Simulation summary

| crystal | symmetry | system | theory | remark | smallest eigenvalue of the on-site force-constant matrix of Fe [eV/Å²] | intermediate principal on-site spring constant k_mid of iron [eV/Å²] | on-site spring constant k_max of iron in the direction of greatest stiffness [eV/Å²] |
|---|---|---|---|---|---|---|---|
| alpha-Al2O3 | R-3c | Fe on Al's site, neutral, 5 unpaired electrons | DFT (PBEsol) | - | 15.3 | 20.5 | 20.5 |
| α-gallium(III) oxide | - | iron-for-gallium substitution, neutral charge state, spin magnetic moment 5 μB | hybrid DFT (HSE06) | - | 15.1 | 18.7 | 18.7 |
| germanium | - | iron at an interstitial site, +1 charge state with 3 unpaired e⁻ | hybrid DFT (HSE06) | rough, as its electronic state depends on the k-points; rough, as an atom is too loosely held to be harmonic | 2.7 | 2.9 | 6.0 |
| c-boron nitride | - | iron at an interstitial site, net charge +2 e | hybrid DFT (HSE06) | from a small supercell, whose images affect the defect strongly; rough, as a distortion around the defect is nearly unstable | 61.3 | 61.3 | 62.9 |